Simulation summary

HSE06 predicts that Mg2SnSiP4 (space group I-4) has a computed smallest direct band-gap energy Eg,dir of 2.33 eV, a computed energy gap including spin-orbit interaction of 2.32 eV, a ρ of 2.90 g/cm^3 and a signed distance to the hull of all other phases (positive above) of 5 meV atom⁻¹.
HSE06 predicts that tetragonal Ca₂Ga₂GeO₇ (space group P-42₁m, #113) has a computed smallest direct band-gap energy Eg,dir of 4.93 eV.
HSE06 gives hexagonal Co₃MnO₈ (space group P6₃mc, #186) a computed smallest direct band-gap energy Eg,dir of 2.38 eV, a ρ of 5.27 g/cm^3 and a signed distance to the hull of all other phases (positive above) of 263 meV atom⁻¹.
HSE06 gives trigonal K₂NbF₆ (space group P-3m1, #164) a computed smallest direct band-gap energy Eg,dir of 2.46 eV and a computed energy gap including spin-orbit interaction of 2.40 eV.
HSE06 gives tetragonal ordered ZnSe₀.₇₅S₀.₂₅ (space group I-42m, #121) a computed smallest direct band-gap energy Eg,dir of 2.68 eV.
HSE06 predicts that monoclinic Ga₂Si₂O₇ (space group P2₁/c, #14) has a computed smallest direct band-gap energy Eg,dir of 5.92 eV.
HSE06 predicts that AuScO2 (space group P63/mmc) has a computed smallest direct band-gap energy Eg,dir of 3.01 eV, a computed energy gap including spin-orbit interaction of 2.75 eV, a ρ of 8.22 g/cm^3 and a signed distance to the hull of all other phases (positive above) of 18 meV atom⁻¹.
HSE06 predicts that rhombohedral ErInTe₂ (space group R-3m, #166) (remark: 4f levels left out) has a computed smallest direct band-gap energy Eg,dir of 1.38 eV.